Simulation summary

We ran r2SCAN on a Zn atom (bonded to 5 O; to 4 O without the defect; 3.70 Å from the defect) at an O vacancy holding one H (charge +1; as H on metal; the missing O was bonded to 2 Ga and 1 Zn; nearest metals Ga at 1.8 Å, Zn at 2.0 Å, Ga at 2.8 Å, Zn at 3.3 Å and Ga at 3.5 Å) in amorphous 1:3:2 indium-gallium-zinc oxide (remark: such values missed their lab check; a learned potential made the glass; includes a lasting rearrangement of the glass) and found that its quadrupole coupling C_Q of ⁶⁷Zn is -19.4 MHz and its field-gradient asymmetry η is 0.47.